Computed values

compound; case; functional; remark; log10 of the prefactor of the reaction from the adsorbed state in s⁻¹ at 250 °C; common logarithm of the forward reaction rate coefficient (per second, from the adsorbed state) at 250 °C
bare (110) face of tungsten; "reaction Hf(NMe2)4 → Hf(NMe2)3* + NMe2* (Hf(NMe2)4 = tetrakis(dimethylamido)hafnium) at a full inhibitor layer of butanal (bound by butanal → C4H7O* + ½ H2; 4.0 per nm²), less one molecule per cell,, surface cell area 1.48 nm², p = 10 Pa"; transition-state theory on r2SCAN+rVV10; "not checked against measurements; with estimated vibrations"; 8.2; 5.8